Computed values

Ga2O3 (amorphous), O atom (bonded to 3 Ga; 3.09 Å from the defect) at an O vacancy (charge 0; the missing O was bonded to 3 Ga; nearest metals Ga at 1.6 Å, Ga at 1.6 Å, Ga at 2.7 Å, Ga at 3.1 Å and Ga at 3.6 Å)
functional: HSE06 on r²SCAN geometries
remark: such values missed their lab check; a learned potential made the glass
¹⁷O quadrupolar coupling constant C_Q: 5.22 MHz

amorphous indium-zinc oxide (5:1 In:Zn), O atom (bonded to 4 In; 3.10 Å from the defect) at an O vacancy holding one H (charge +1; as H on metal; the missing O was bonded to 3 In; nearest metals In at 2.0 Å, In at 2.0 Å, In at 2.2 Å, Zn at 3.3 Å and In at 3.6 Å)
functional: DFT (r2SCAN)
remark: such values missed their lab check; a learned potential made the glass
¹⁷O quadrupolar coupling constant C_Q: -1.95 MHz
quadrupolar asymmetry parameter η_Q: 0.68

amorphous multicomponent oxide with In, Ga and Zn cations in a mole ratio of 2:1:3, O atom (neighbours Ga at 1.90 Å (which has 4 O), Zn at 2.04 Å (4 O), Zn at 2.19 Å (4 O), In at 2.21 Å (5 O); 2.19 Å from the defect) at an O vacancy (charge 0; the missing O was bonded to 3 In and 1 Zn; nearest metals In at 2.2 Å, In at 2.3 Å, Zn at 2.4 Å, Zn at 3.2 Å and Zn at 3.2 Å)
functional: DFT (r2SCAN)
remark: such values missed their lab check; a learned potential made the glass; it may ionize in a larger cell; includes a lasting rearrangement of the glass
¹⁷O quadrupolar coupling constant C_Q: -2.41 MHz
quadrupolar asymmetry parameter η_Q: 0.81

amorphous multicomponent oxide with In, Ga and Zn cations in a mole ratio of 1:4:1, O atom (bonded to 3 Ga; to 2 Ga and 1 Zn without the defect; 2.73 Å from the defect) at interstitial H (charge -1; as H on metal; nearest metals Ga at 1.8 Å, In at 1.9 Å, Ga at 2.2 Å, Ga at 3.2 Å and Ga at 3.3 Å)
functional: DFT (r2SCAN)
remark: such values missed their lab check; a learned potential made the glass; usually not the lowest form at this charge; includes a lasting rearrangement of the glass
¹⁷O quadrupolar coupling constant C_Q: 5.30 MHz
quadrupolar asymmetry parameter η_Q: 0.66

amorphous multicomponent oxide with In, Ga and Zn cations in a mole ratio of 1:2:1, O atom (bonded to 1 In, 1 Ga and 1 Zn; 3.92 Å from the defect) at an O vacancy (charge 0; the missing O was bonded to 1 In and 2 Ga; nearest metals Ga at 1.6 Å, Ga at 1.6 Å, In at 2.9 Å, Ga at 3.1 Å and Zn at 3.1 Å)
functional: DFT (r2SCAN)
remark: such values missed their lab check; a learned potential made the glass
¹⁷O quadrupolar coupling constant C_Q: -4.83 MHz
quadrupolar asymmetry parameter η_Q: 0.44

amorphous indium-gallium oxide (1:5 In:Ga), O atom (bonded to 3 Ga; 3.48 Å from the defect) at an O vacancy holding two H (charge 0; as two H on metals; the missing O was bonded to 3 Ga; nearest metals Ga at 1.9 Å, Ga at 2.0 Å, Ga at 2.1 Å, Ga at 3.7 Å and Ga at 3.9 Å)
functional: DFT (r2SCAN)
remark: such values missed their lab check; a learned potential made the glass
¹⁷O quadrupolar coupling constant C_Q: 5.20 MHz
quadrupolar asymmetry parameter η_Q: 0.56

amorphous indium-zinc oxide (1:3 In:Zn), O atom (neighbours Zn at 1.92 Å (which has 3 O), Zn at 1.98 Å (4 O), In at 2.15 Å (6 O); 2.23 Å from the defect) at an O vacancy with one H 3.9 Å away (charge -1; as H on metal; the missing O was bonded to 1 In and 3 Zn; the metals nearest to the vacant site are Zn at 1.5 Å, Zn at 1.7 Å, Zn at 1.8 Å, Zn at 2.6 Å and Zn at 2.9 Å)
functional: HSE06 on r²SCAN geometries
remark: such values missed their lab check; a learned potential made the glass; metals trap two of the electrons, and in HSE06 such forms are almost never as stable as charge +1
¹⁷O quadrupolar coupling constant C_Q: 4.71 MHz
quadrupolar asymmetry parameter η_Q: 0.78

amorphous Ga-Zn oxide (Ga:Zn = 5:1), O atom (bonded to 3 Ga; 3.52 Å from the defect) at interstitial H (charge +1; as a hydroxyl; nearest metals Ga at 2.3 Å, Ga at 2.4 Å, Ga at 2.5 Å, Ga at 2.6 Å and Ga at 3.4 Å)
functional: HSE06 on r²SCAN geometries
remark: such values missed their lab check; a learned potential made the glass; includes a lasting rearrangement of the glass
¹⁷O quadrupolar coupling constant C_Q: 5.97 MHz

amorphous indium-zinc oxide (1:1 In:Zn), O atom (bonded to 1 In and 3 Zn at 2.04 to 2.14 Å), defect-free, quenched sample 6
functional: HSE06 on r²SCAN geometries
remark: such values missed their lab check; a learned potential made the glass
¹⁷O quadrupolar coupling constant C_Q: -2.72 MHz

amorphous multicomponent oxide with In, Ga and Zn cations in a mole ratio of 3:2:1, O atom (bonded to 1 In, 1 Ga and 1 Zn; 3.19 Å from the defect) at an O vacancy (charge 0; the missing O was bonded to 4 In; nearest metals In at 1.7 Å, In at 2.1 Å, In at 2.1 Å, In at 2.3 Å and Ga at 3.3 Å)
functional: DFT (r2SCAN)
remark: such values missed their lab check; a learned potential made the glass
¹⁷O quadrupolar coupling constant C_Q: 4.06 MHz
quadrupolar asymmetry parameter η_Q: 0.43

amorphous indium-zinc oxide (1:2 In:Zn), O atom (neighbours Zn at 1.94 Å (which has 4 O), Zn at 1.97 Å (4 O), Zn at 2.00 Å (4 O), In at 2.19 Å (4 O); 3.15 Å from the defect) at an O vacancy (charge 0; the missing O was bonded to 1 In and 3 Zn; nearest metals Zn at 1.6 Å, In at 1.6 Å, Zn at 2.2 Å, Zn at 2.8 Å and In at 3.3 Å)
functional: LAK on r²SCAN geometries
remark: such values missed their lab check; a learned potential made the glass; it may ionize in a larger cell
¹⁷O quadrupolar coupling constant C_Q: -2.67 MHz
quadrupolar asymmetry parameter η_Q: 0.62

amorphous In-Ga-Zn oxide (In:Ga:Zn = 5:1:3), O atom (bonded to 2 In and 2 Zn; 3.73 Å from the defect) at an O vacancy (charge +2; the missing O was bonded to 2 In and 2 Zn; nearest metals In at 2.3 Å, In at 2.5 Å, Zn at 2.5 Å, Zn at 2.7 Å and Zn at 2.8 Å)
functional: HSE06 on r²SCAN geometries
remark: such values missed their lab check; a learned potential made the glass; includes a lasting rearrangement of the glass
¹⁷O quadrupolar coupling constant C_Q: -1.69 MHz

amorphous multicomponent oxide with In, Ga and Zn cations in a mole ratio of 2:1:2, O atom (bonded to 1 In, 1 Ga and 1 Zn; to 2 In, 1 Ga and 1 Zn without the defect; 2.79 Å from the defect) at an O vacancy holding one H (charge +1; as H on metal; the missing O was bonded to 2 In and 1 Zn; nearest metals In at 2.1 Å, Zn at 2.5 Å, Zn at 2.6 Å, In at 2.7 Å and Zn at 3.2 Å)
functional: LAK on r²SCAN geometries
remark: such values missed their lab check; a learned potential made the glass
¹⁷O quadrupolar coupling constant C_Q: 4.44 MHz

amorphous gallium-zinc oxide (2:1 Ga:Zn), O atom (bonded to 3 Ga at 1.83 to 1.94 Å), defect-free, quenched sample 6
functional: DFT (r2SCAN)
remark: such values missed their lab check; a learned potential made the glass
¹⁷O quadrupolar coupling constant C_Q: 6.25 MHz
quadrupolar asymmetry parameter η_Q: 0.52

a-InGaZnO4 obtained at a quenching rate of 3 K ps⁻¹, O atom (bonded to 1 In, 1 Ga and 1 Zn at 1.85 to 2.10 Å), defect-free, quenched sample 6
functional: DFT (r2SCAN)
remark: such values missed their lab check; a learned potential made the glass
¹⁷O quadrupolar coupling constant C_Q: 5.12 MHz
quadrupolar asymmetry parameter η_Q: 0.33

amorphous In2O3, O atom (bonded to 4 In; 3.90 Å from the defect) at interstitial H (charge +1; as a hydroxyl; nearest metals In at 2.6 Å, In at 2.6 Å, In at 2.6 Å, In at 2.7 Å and In at 2.8 Å)
functional: HSE06 on r²SCAN geometries
remark: such values missed their lab check; a learned potential made the glass
¹⁷O quadrupolar coupling constant C_Q: -2.14 MHz

amorphous gallium-zinc oxide (1:1 Ga:Zn), O atom (bonded to 2 Ga and 1 Zn; 3.48 Å from the defect) at interstitial H (charge -1; as a hydroxyl; nearest metals Zn at 2.4 Å, Ga at 2.5 Å, Ga at 2.6 Å, Zn at 2.6 Å and Ga at 2.9 Å)
functional: LAK on r²SCAN geometries
remark: such values missed their lab check; a learned potential made the glass; metals trap two of the electrons
¹⁷O quadrupolar coupling constant C_Q: 4.95 MHz

amorphous indium-zinc oxide (2:1 In:Zn), O atom (bonded to 4 In; 2.67 Å from the defect) at an O vacancy holding one H (charge -1; as H on metal; the missing O was bonded to 3 In and 1 Zn; nearest metals In at 1.9 Å, In at 2.1 Å, In at 2.6 Å, Zn at 2.7 Å and In at 2.9 Å)
functional: DFT (r2SCAN)
remark: such values missed their lab check; a learned potential made the glass; it may ionize in a larger cell; metals trap two of the electrons, and in HSE06 such forms are almost never as stable as charge +1
¹⁷O quadrupolar coupling constant C_Q: -1.38 MHz
quadrupolar asymmetry parameter η_Q: 0.32

amorphous multicomponent oxide with In, Ga and Zn cations in a mole ratio of 10:1:1, O atom (bonded to 4 In; 3.00 Å from the defect) at an O vacancy holding one H (charge -1; as H on metal; the missing O was bonded to 3 In and 1 Ga; nearest metals In at 1.8 Å, Ga at 1.9 Å, In at 2.4 Å, In at 2.8 Å and In at 3.4 Å)
functional: HSE06 on r²SCAN geometries
remark: such values missed their lab check; a learned potential made the glass; it may ionize in a larger cell; metals trap two of the electrons, and in HSE06 such forms are almost never as stable as charge +1
¹⁷O quadrupolar coupling constant C_Q: 2.25 MHz

amorphous multicomponent oxide with In, Ga and Zn cations in a mole ratio of 2:3:1, O atom (bonded to 1 In and 2 Ga; to 2 In and 2 Ga without the defect; 3.01 Å from the defect) at an O vacancy holding one H (charge -1; as H on metal; the missing O was bonded to 3 In; nearest metals In at 1.8 Å, In at 2.3 Å, In at 2.5 Å, Zn at 2.9 Å and Ga at 3.0 Å)
functional: LAK on r²SCAN geometries
remark: such values missed their lab check; a learned potential made the glass; metals trap two of the electrons, and in HSE06 such forms are almost never as stable as charge +1
¹⁷O quadrupolar coupling constant C_Q: 5.63 MHz

amorphous indium-zinc oxide (1:5 In:Zn), O atom (bonded to 5 Zn at 1.99 to 2.21 Å), defect-free, quenched sample 4
functional: DFT (r2SCAN)
remark: such values missed their lab check; a learned potential made the glass
¹⁷O quadrupolar coupling constant C_Q: 1.72 MHz
quadrupolar asymmetry parameter η_Q: 0.49

amorphous In-Ga-Zn oxide (In:Ga:Zn = 1:1:4), O atom (bonded to 1 In and 3 Zn; 2.98 Å from the defect) at an O vacancy (charge 0; the missing O was bonded to 1 In and 3 Zn; nearest metals Zn at 1.5 Å, Zn at 1.6 Å, Zn at 1.6 Å, In at 2.4 Å and Zn at 3.6 Å)
functional: HSE06 on r²SCAN geometries
remark: such values missed their lab check; a learned potential made the glass
¹⁷O quadrupolar coupling constant C_Q: -3.41 MHz

amorphous gallium-zinc oxide (1:2 Ga:Zn), O atom (bonded to 2 Ga and 1 Zn; 3.32 Å from the defect) at an O vacancy holding two H (charge +2; as one H on metal and a hydroxyl; the missing O was bonded to 4 Zn; nearest metals Zn at 1.8 Å, Zn at 1.9 Å, Zn at 2.1 Å, Zn at 2.4 Å and Zn at 3.4 Å)
functional: HSE06 on r²SCAN geometries
remark: such values missed their lab check; a learned potential made the glass
¹⁷O quadrupolar coupling constant C_Q: 4.82 MHz

amorphous multicomponent oxide with In, Ga and Zn cations in a mole ratio of 5:1:6, O atom (bonded to 1 In and 3 Zn; 3.00 Å from the defect) at an O vacancy holding one H (charge +1; as H on metal; the missing O was bonded to 4 Zn; nearest metals Zn at 1.9 Å, Zn at 1.9 Å, Zn at 1.9 Å, Zn at 2.2 Å and Ga at 3.4 Å)
functional: DFT (r2SCAN)
remark: such values missed their lab check; a learned potential made the glass
¹⁷O quadrupolar coupling constant C_Q: 1.66 MHz
quadrupolar asymmetry parameter η_Q: 0.44

amorphous In-Ga oxide (In:Ga = 3:1), O atom (bonded to 1 In and 2 Ga; 2.67 Å from the defect) at an O vacancy holding one H (charge +1; as H on metal; the missing O was bonded to 3 In and 1 Ga; nearest metals In at 2.0 Å, In at 2.1 Å, Ga at 2.1 Å, In at 2.7 Å and Ga at 3.7 Å)
functional: LAK on r²SCAN geometries
remark: such values missed their lab check; a learned potential made the glass
¹⁷O quadrupolar coupling constant C_Q: 5.00 MHz

amorphous indium-gallium oxide (2:1 In:Ga), O atom (bonded to 3 In; 2.64 Å from the defect) at an O vacancy (charge +2; the missing O was bonded to 2 In and 1 Ga; nearest metals Ga at 2.0 Å, In at 2.0 Å, In at 2.5 Å, In at 3.4 Å and In at 3.4 Å)
functional: DFT (r2SCAN)
remark: such values missed their lab check; a learned potential made the glass
¹⁷O quadrupolar coupling constant C_Q: 4.54 MHz
quadrupolar asymmetry parameter η_Q: 0.47

amorphous multicomponent oxide with In, Ga and Zn cations in a mole ratio of 2:1:1, O atom (bonded to 2 In and 1 Ga; 3.64 Å from the defect) at an O vacancy (charge +2; the missing O was bonded to 3 In and 1 Zn; nearest metals In at 2.2 Å, In at 2.4 Å, In at 2.4 Å, Zn at 2.9 Å and Ga at 3.5 Å)
functional: HSE06 on r²SCAN geometries
remark: such values missed their lab check; a learned potential made the glass; includes a lasting rearrangement of the glass
¹⁷O quadrupolar coupling constant C_Q: 3.87 MHz

amorphous In-Ga oxide (In:Ga = 1:1), O atom (bonded to 2 In and 2 Ga at 1.90 to 2.34 Å), defect-free, quenched sample 6
functional: HSE06 on r²SCAN geometries
remark: such values missed their lab check; a learned potential made the glass
¹⁷O quadrupolar coupling constant C_Q: 4.67 MHz

amorphous multicomponent oxide with In, Ga and Zn cations in a mole ratio of 1:3:6, O atom (bonded to 1 Ga and 3 Zn; to 1 Ga and 2 Zn without the defect; 2.46 Å from the defect) at interstitial H (charge -1; as H on metal; nearest metals Zn at 1.7 Å, Ga at 1.7 Å, Zn at 2.5 Å, Zn at 2.9 Å and Zn at 3.1 Å)
functional: DFT (r2SCAN)
remark: such values missed their lab check; a learned potential made the glass; usually not the lowest form at this charge
¹⁷O quadrupolar coupling constant C_Q: 3.01 MHz
quadrupolar asymmetry parameter η_Q: 0.88

amorphous gallium-zinc oxide (1:5 Ga:Zn), O atom (bonded to 1 Ga and 2 Zn; 3.23 Å from the defect) at interstitial H (charge -1; as a hydroxyl; nearest metals Zn at 2.5 Å, Zn at 2.6 Å, Zn at 2.7 Å, Zn at 2.8 Å and Zn at 2.9 Å)
functional: HSE06 on r²SCAN geometries
remark: such values missed their lab check; a learned potential made the glass; metals trap two of the electrons, and in HSE06 such forms are almost never as stable as charge +1; includes a lasting rearrangement of the glass
¹⁷O quadrupolar coupling constant C_Q: 3.69 MHz

amorphous multicomponent oxide with In, Ga and Zn cations in a mole ratio of 3:1:1, O atom (bonded to 1 In and 1 Ga at 1.81 to 2.04 Å), defect-free, quenched sample 8
functional: HSE06 on r²SCAN geometries
remark: such values missed their lab check; a learned potential made the glass
¹⁷O quadrupolar coupling constant C_Q: 5.38 MHz

amorphous multicomponent oxide with In, Ga and Zn cations in a mole ratio of 3:1:2, O atom (bonded to 1 Ga and 3 Zn; 3.26 Å from the defect) at an O vacancy holding two H (charge 0; as two H on metals; the missing O was bonded to 2 In, 1 Ga and 1 Zn; nearest metals In at 2.0 Å, In at 2.2 Å, Ga at 2.3 Å, Zn at 2.8 Å and Ga at 3.3 Å)
functional: HSE06 on r²SCAN geometries
remark: such values missed their lab check; a learned potential made the glass; includes a lasting rearrangement of the glass
¹⁷O quadrupolar coupling constant C_Q: 1.58 MHz